Computed values

Crystal	System	Theory	Remark	Result
α-cristobalite SiO2(101) with 4.9 single silanols per nm²	band of the symmetric C-H stretch of CH3 bonded to O (3 modes per cell) at the reacting site after the step O-H* + Si(nPr)(OMe)3 → O-Si(OMe)3* + C3H8, 1.6 nm² cell	r2SCAN+rVV10	not checked against measurements; the product may have lower forms	infrared intensity (per cell, field normal to the surface) 36 km/mol
β-Si₃N₄(0001) covered with OH (6.0 nm⁻²) and NH (6.0 nm⁻²)	band of the bend of NH bonded to two Si (mixed with the torsion of OH bonded to Si; the lower in wavenumber of 2 such; one mode per cell) at the reacting site before the step O-H* + SiMe3(NMe2) → O-SiMe3* + HNMe2, A_cell = 1.5 nm²	DFT-PBEsol	not checked against measurements; rough, from few k-points	infrared intensity (per cell, summed over both in-plane directions) 38 km/mol
Ge(111), with one H on each top Ge atom	band of the bend of GeH bonded to three Ge (8 modes per cell) at the reacting site after the step Ge-H* + SiMe3(NMe2) → Ge-SiMe3* + HNMe2, 1.2 nm² cell	r2SCAN+rVV10	not checked against measurements; the product may have lower forms	infrared intensity (per cell, field normal to the surface) 1.0 km/mol
(-111) facet of monoclinic HfO₂ hydroxylated to 2.3 terminal and 2.3 bridging OH sites per nm²	band of the Mo-O stretch of O bonded to Hf and Mo (one mode per cell) at the reacting site after the step O-MoO2Cl* + H2O → O-MoO2(OH)* + HCl (earlier: MoO2Cl2 binds at O-H and loses Cl as HCl), A_cell = 1.3 nm²	DFT-PBEsol	not checked against measurements; the product may have lower forms	infrared intensity (per cell, field normal to the surface) 24 km/mol
otherwise H-covered Si(001)-2×1, with its top layer of Ge	band of the wag of BH2 bonded to two Ge (one mode per cell) at the reacting site after the step B2H6(g) → BH3* + BH3(g) (at the two atoms of one dimer (bare Ge and bare Ge)), 2.4 nm² cell	r2SCAN+rVV10	not checked against measurements; the product may have lower forms	infrared intensity (per cell, field normal to the surface) 2.5 km/mol
a-InGaZnO₄ surface at a coverage of 6.9 OH/nm²	band of the symmetric Zn-O stretch of O bonded to Al and two Zn (mixed with the Zn-O stretch of OH bonded to two Zn; In-O stretch of OH bonded to Al and In; one mode per cell) at the reacting site after the step O-AlCl2* + H2O → O-AlCl(OH)* + HCl (earlier: AlCl3 monomer binds at O-H and loses Cl as HCl), A_cell = 1.2 nm²	r2SCAN+rVV10	not checked against measurements; one small patch, and a learned potential made the glass; noisy force constants; the product may have lower forms; less sure, as it couples to atoms that were held	infrared intensity (per cell, field normal to the surface) 37 km/mol
adsorbate-free Mo(110)	band of the skeletal bend at O bonded to Al, C and two Mo (mixed with the rock of CH3 bonded to C; one mode per cell) at the reacting site after the step AlMe2(OiPr) → AlMe(OiPr)* + Me*, A_cell = 1.1 nm²	rev-vdW-DF2	not checked against measurements; the product may have lower forms	infrared intensity (per cell, field normal to the surface) 1.8 km/mol
Ru(0001), with a quarter layer of O in hcp hollows (2×2)	band of the rock of CH3 bonded to three Ru (the higher in wavenumber of 2 such; one mode per cell) at the reacting site after the step AlMe3 → AlMe2* + Me*, 1.0 nm² cell	r2SCAN+rVV10	not checked against measurements; the product may have lower forms	infrared intensity (per cell, field normal to the surface) 0.0 km/mol